HfSeS (Cm); PBE+D3(BJ); average volume per atom 23 A^3/atom